Calculated properties

Within DFT-LDA, Br4 Cl2 Rb2 Sn1 in C2/m, monoclinic is found to have an electron effective mass of 0.41 electron masses.
Cd7S5Te2 in R3m was studied in r2SCAN meta-GGA (remark: doubtful: the gap is so narrow that the bands may be inverted), where its electron effective mass equals 0.11 electron masses.
Within AK13, the sodium magnesium antimonide NaMg<sub>4</sub>Sb<sub>3</sub> in R-3m, rhombohedral is found to have an electron effective mass of 0.38 electron masses.
Within DFT (PBEsol), Ag1 Ge1 N1 O1 in Pmc2<sub>1</sub>, orthorhombic is found to have an electron effective mass of 0.42 electron masses.
Within vdW-DF2, Be4 Cd1 S1 Se4 in Imm2, orthorhombic is found to have an electron effective mass of 0.29 electron masses.
Within r²SCAN+D3(BJ)-ATM, LaYPd2O5 in Pm is found to have an electron effective mass of 1.40 electron masses.
the indium aluminum selenide InAl<sub>2</sub>Se<sub>3</sub> in C2/m, monoclinic was studied in HSE06+D3(BJ), where its electron effective mass equals 0.44 electron masses.
Within rVV10, Hf3 Se5 Te1 in P31m, trigonal is found to have an electron effective mass of 0.44 electron masses.
Within rVV10, Ag2 Au2 Se1 Te1 in Cmm2, orthorhombic (remark: doubtful: the gap is so narrow that the bands may be inverted) is found to have an electron effective mass of 0.16 electron masses.
the magnesium mercury telluride MgHgTe<sub>2</sub> in C2/m, monoclinic was studied in r2SCAN meta-GGA, where its electron effective mass equals 0.32 electron masses.
Within PBEsol+D3(BJ), the indium selenide In<sub>2</sub>Se<sub>5</sub> in I4/m, tetragonal is found to have an electron effective mass of 0.20 electron masses.
Within DFT (PBEsol), SrCaBiI in R3m is found to have an electron effective mass of 0.36 electron masses.